PBEsol predicts that a neutral Fe vacancy (site 3 of 3) in Fe7Ga in I4/mmm (32-atom cell, Ga-rich) has a defect formation enthalpy ΔHf of 1.6 eV. HSE06 gives a (100)-cut slab of InAg (~13 Å thick, indexed on the ordered crystal's axes, outermost In replaced by Al) a workfunction of 4.3 eV. r2SCAN gives Bi substituting for Pb in Ra2PbTeO6 in Fm-3m (1 in 4) an a-axis length of 8.749 Å, a mean dopant-site bond length (CN = 6) of 2.358 Å and a relative variation of the volume per atom of -0.138 %. SG4 gives SnCu₂Au₂ in P4/mbm, #127 (remark: doubtful: it includes the strain energy of another functional's geometry) a formation energy from the elements of -0.1 eV per atom. PBEsol predicts that the (100) surface of CoGe2 in C2/m (14.4 Å film) has a workfunction of 4.7 eV. PBEsol predicts that the (100) surface of GeSc2Te4 in I-4m2 (8.8 Å film) has an IP of 4.7 eV. HISS predicts that the (001) surface of Na2ThAg2Se4 in C2/m (20.8 Å film) has an IP of 4.7 eV. r2SCAN gives Ru₃Zr₂HfGe₂Si in Amm2, #38 a volume of 16 Å^3/atom. HSE06 gives the (101̄0) face of Rb₃HCl₂ in P3̄m1, #164 (film thickness 11.7 Å) a separation of the film's two opposite outermost atomic planes of 10.86 Å and a minimum nearest-neighbour distance of 2.789 Å. PBEsol gives Cd(Mg) in La₂MgGeO₆ in R3̄, #148 (substituted fraction x = 1/4) (remark: doubtful: two programs disagree under PBEsol) a substitution energy E_sub of 4.5 eV. LDA predicts that the (010) face of AlGa₂As₃ in Cc, #9 (film thickness 10.4 Å) has an IP of 5.3 eV. r2SCAN predicts that neutral Rhᵢ in RhBaO₆I in P312, #149 (27-atom simulation cell) has a largest atomic shift in the host crystal of 1.280 Å.